## Si2H6* → 2 SiH3* on Cl-precovered, Si-terminated CoSi2(111) (9.9 Cl nm⁻²), 1.12 nm² cell
r2SCAN+rVV10//rev-vdW-DF2 results
remark: the same calculation in rev-vdW-DF2 missed its lab check on clean surfaces' barriers; the layer has a lower arrangement that the search missed; the surface itself rearranges; the layer rearranges into a higher form than its reference, and a lower one may exist; may include a further rebuilding of the surface; no saddle, and the path may rise further
apparent activation energy along the proposed path, relative to the reactant in the gas phase: 4.18 eV